DFT (PBEsol) gives boron diffusion along the Σ=13 (510)[001] symmetric tilt boundary of body-centred cubic Mo (remark: the same calculation in r2SCAN missed its lab check) a segregation energy, E$_{seg}$, with respect to the most stable bulk site in Mo (negative for attraction) of -3.95 eV.
r2SCAN meta-GGA predicts that a defect pair of a vacancy on the gallium sublattice and oxygen-site sulfur in beta-Ga$_2$O$_3$ (No. 12) (charge -3, on the Ga site with 4 O at 1.84–1.87 Å, the Ga site with 4 O at 1.84–1.87 Å, the Ga site with 4 O at 1.84–1.87 Å and the O site with 3 Ga at 1.84–1.94 Å) (remark: such values missed their lab check) has an initial-state O 1s ΔBE referenced to the defect-free host (1 atom, distance to defect center 3.9 Å, algebraic minimum over 2 nonequivalent sites at that distance) of -1.45 eV, an initial-state O 1s core-level binding energy shift relative to the pristine crystal for an atom 3.9 Å from the defect center (higher value of 2 inequivalent site types at that distance) of -1.38 eV and an initial-state O 1s core-level binding energy shift relative to the pristine crystal for an atom 5.5 Å from the defect center of -2.09 eV.